## tetragonal CrMoPd<sub>8</sub> [P4/m, No. 83], with the lattice vectors of CrMoNi<sub>8</sub>
DFT (PBEsol) results
lowest zone-center optical phonon frequency (negative if imaginary): 191.4 1/cm

## rhombohedral B<sub>2</sub>Ga<sub>2</sub>InP<sub>5</sub> [R3m, No. 160], pressure: 1.5 GPa
optB88-vdW results
theoretical band gap E<sub>g</sub>: 0.29 eV